Simulation summary

## [Fe(NO3)2(H2O)3]⁰(aq), pentagonal bipyramidal, quintet, ligand bound by 4 O; ligand, in any protonation state: nitrate
ωB97M-V/SMD//B3LYP-D4 with no outer waters results
intrinsic atomic orbital (IAO) charge of the Fe atom: 1.42 e
average charge of one NO3 ligand from intrinsic atomic orbital analysis: -0.85 e
average H2O ligand charge (IAO): 0.09 e
IAO charge on the most positive H: 0.437 e
net spin population (α − β) on Fe: 3.78